{"compound": "the reaction Al(CH3)3* → Al(CH3)2* + CH3* on Mo(110) precovered with 6.2 O per nm²", "system": "1.12 nm² cell", "method": "harmonic transition-state theory on rev-vdW-DF2", "remark": "this method missed its lab check on clean surfaces' barriers; may be too fast, as any rise to the separated fragments isn't counted", "log10 of the probability of reaction per impinging gas molecule at 300 °C, provided the layer does not block it": 0.0}
{"compound": "reaction IrCp(CO)2* → IrCp(CO)* + CO* on Ir(111) precovered with 1.2 (Cp) per nm²", "system": "supercell area of 1.61 nm²", "method": "harmonic transition-state theory on rev-vdW-DF2", "remark": "this method missed its lab check on clean surfaces' barriers; may be too fast, as any rise to the separated fragments isn't counted", "log10 of the probability of reaction per impinging gas molecule at 300 °C, provided the layer does not block it": 0.0}